Computed values

We ran DFT-r2SCAN on Sr3Fe2O5Cl2 [I4/mmm] and found that its calculated density is 4.69 g/cm3 and its cohesion energy is 5.16 eV/atom. When NdPdSb2 [P4/nmm] is calculated with r2SCAN+rVV10, the calculated density is 8.34 g/cm3, the decomposition energy (negative if stable) is 8 meV per atom and the electronic DOS g(EF) is 0.62 per eV per atom. When CeIr4LuSi4 [P4/mmm, no. 123] is calculated with DFT-PBE, the calculated density is 11.93 g/cm3, the decomposition energy (negative if stable) is 5 meV per atom, the cohesion energy is 6.64 eV/atom and the electronic DOS g(EF) is 0.71 per eV per atom. We ran DFT-r2SCAN on MnN5Ti4 [P4/nmm, no. 129] and found that its calculated density is 5.53 g/cm3, its cohesion energy is 6.25 eV/atom and its electronic DOS g(EF) is 0.35 per eV per atom. When O8V7 [C2/m, no. 12] is calculated with r2SCAN+U, the calculated density is 5.20 g/cm3. We ran DFT-PBEsol on AgCsF5 [P2_1, no. 4] and found that its calculated density is 4.14 g/cm3 and its electronic DOS g(EF) is 0.20 per eV per atom. When BeO4Sr3 [P-43m, no. 215] is calculated with r2SCAN+rVV10, the calculated density is 4.24 g/cm3, the decomposition energy (negative if stable) is 476 meV per atom and the cohesion energy is 5.20 eV/atom. We ran DFT-r2SCAN on cobalt sulfoantimonide [P3m1, no. 156] and found that its calculated density is 5.82 g/cm3, its decomposition energy (negative if stable) is 254 meV per atom, its cohesion energy is 3.52 eV/atom and its electronic DOS g(EF) is 0.35 per eV per atom. Measurements on CoSbS (paracostibite, Pbca) find a density of 7.1 g/cm³ (X-ray density from cell). When Cs2GeCl6 [Fm-3m] is calculated with r2SCAN+rVV10, the calculated density is 3.50 g/cm3, the decomposition energy (negative if stable) is -62 meV per atom and the cohesion energy is 3.24 eV/atom. Measurements on it find a density of 3.45 g/cm³ ((NH4)2PtCl6 type, single crystal). When Lu2TaW2Si4 [P21/c] is calculated with DFT-PBE, the calculated density is 11.20 g/cm3, the cohesion energy is 6.34 eV/atom and the electronic DOS g(EF) is 0.42 per eV per atom. When CoCrF6 [P-1, no. 2] is calculated with r2SCAN+U, the calculated density is 4.03 g/cm3 and the decomposition energy (negative if stable) is -1 meV per atom. When Pb3RbRh [P6_3/mmc, no. 194] is calculated with r2SCAN+rVV10, the calculated density is 9.28 g/cm3, the decomposition energy (negative if stable) is 60 meV per atom, the cohesion energy is 3.35 eV/atom and the electronic DOS g(EF) is 0.18 per eV per atom. We ran DFT-r2SCAN on B2Pd2Y [C2/c, no. 15] and found that its calculated density is 7.53 g/cm3, its cohesion energy is 5.51 eV/atom and its electronic DOS g(EF) is 0.38 per eV per atom. When CrNiRh [P4/mmm] is calculated with DFT-r2SCAN, the calculated density is 9.47 g/cm3, the decomposition energy (negative if stable) is 56 meV per atom, the cohesion energy is 4.57 eV/atom and the electronic DOS g(EF) is 1.09 per eV per atom. We ran r2SCAN+rVV10 on Pt2RbRhS6 [P-31m, no. 162] and found that its calculated density is 5.08 g/cm3, its decomposition energy (negative if stable) is -14 meV per atom and its cohesion energy is 4.42 eV/atom. We ran r2SCAN+rVV10 on AuRbTe [P6_3/mmc, no. 194] and found that its calculated density is 6.92 g/cm3, its decomposition energy (negative if stable) is -48 meV per atom, its cohesion energy is 3.12 eV/atom and its electronic DOS g(EF) is 0.02 per eV per atom. When Mn2O6SbV [R3, no. 146] is calculated with DFT-r2SCAN, the calculated density is 5.53 g/cm3, the decomposition energy (negative if stable) is 82 meV per atom and the cohesion energy is 5.08 eV/atom. We ran DFT-r2SCAN on BiCaK [Pnma, no. 62] and found that its calculated density is 4.20 g/cm3, its decomposition energy (negative if stable) is -76 meV per atom and its cohesion energy is 2.62 eV/atom. We ran DFT-PBE on Gd3KS5 [Cmcm, no. 63] and found that its calculated density is 4.71 g/cm3, its decomposition energy (negative if stable) is 44 meV per atom and its cohesion energy is 4.99 eV/atom. When ordered PdSe0.5S1.5 [P2_1, no. 4] is calculated with r2SCAN+rVV10, the calculated density is 5.41 g/cm3, the decomposition energy (negative if stable) is 13 meV per atom and the cohesion energy is 3.80 eV/atom. We ran r2SCAN+D4 on AlAsCl7Li [P6_3mc, no. 186] and found that its calculated density is 2.21 g/cm3 and its decomposition energy (negative if stable) is 48 meV per atom. When silicon diphosphide [Pnnm, no. 58] is calculated with r2SCAN+rVV10, the calculated density is 3.12 g/cm3, the decomposition energy (negative if stable) is 36 meV per atom, the cohesion energy is 4.11 eV/atom and the electronic DOS g(EF) is 0.13 per eV per atom. We ran r2SCAN+rVV10 on BrNTa [Pmmn, no. 59] and found that its calculated density is 7.96 g/cm3, its cohesion energy is 6.05 eV/atom and its electronic DOS g(EF) is 0.202 per eV per atom. We ran DFT-r2SCAN on D019 GaMn3 and found that its calculated density is 6.70 g/cm3, its decomposition energy (negative if stable) is -35 meV per atom, its cohesion energy is 3.28 eV/atom and its electronic DOS g(EF) is 0.59 per eV per atom. Measurements on GaMn3 (tetragonal, I4/mmm) find a density of 7184 kg/m³, or 7.184 g/cm³ (300 K, from X-ray cell). When CeSi2Tc [P-1, no. 2] is calculated with DFT-PBE, the calculated density is 6.58 g/cm3, the decomposition energy (negative if stable) is 27 meV per atom, the cohesion energy is 5.77 eV/atom and the electronic DOS g(EF) is 1.17 per eV per atom. We ran r2SCAN+U on Co5F12 [P-1] and found that its calculated density is 4.03 g/cm3, its decomposition energy (negative if stable) is 67 meV per atom and its electronic DOS g(EF) is 0.47 per eV per atom. We ran r2SCAN+U on LiCoAsO4 [Pnma] and found that its calculated density is 4.46 g/cm3 and its decomposition energy (negative if stable) is 5 meV per atom. We ran DFT-r2SCAN on CrSi4Ti5 [P4/m, no. 83] (no spin) and found that its calculated density is 4.60 g/cm3, its cohesion energy is 5.24 eV/atom and its electronic DOS g(EF) is 0.48 per eV per atom. We ran DFT-r2SCAN on HfNiOsB [Pmma] and found that its calculated density is 14.67 g/cm3, its decomposition energy (negative if stable) is -37 meV per atom, its cohesion energy is 7.00 eV/atom and its electronic DOS g(EF) is 0.32 per eV per atom. When RbTaF6 [Fm-3m] is calculated with DFT-r2SCAN, the calculated density is 3.00 g/cm3, the decomposition energy (negative if stable) is 27 meV per atom and the cohesion energy is 5.21 eV/atom. We ran r2SCAN+rVV10 on CaFeK2O4 [I-4, no. 82] and found that its calculated density is 3.08 g/cm3 and its cohesion energy is 4.57 eV/atom. We ran DFT-r2SCAN on BaBeSi2Te6 [P1, no. 1] and found that its calculated density is 4.95 g/cm3, its decomposition energy (negative if stable) is 21 meV per atom and its cohesion energy is 3.44 eV/atom.